Task: estimate the DFT (r2SCAN) result for an O atom (bonded to 2 In and 2 Zn; 2.73 Å from the defect) at interstitial H (charge -1; as H on metal; nearest metals Zn at 1.7 Å, Zn at 1.7 Å, Ga at 2.2 Å, In at 2.8 Å and In at 3.0 Å) in InGaZnO4 (amorphous) (remark: not checked against measurements; a learned potential made the glass; usually not the lowest form at this charge; without the cell's charged background, about 0.2 eV higher per unit of positive charge; with the core hole its sign may differ).
Answer: initial-state O 1s binding-energy shift (relative to its element's mean in the defect-free film) -0.05 eV and initial-state O 1s binding-energy shift (relative to the same atom without the defect) -0.30 eV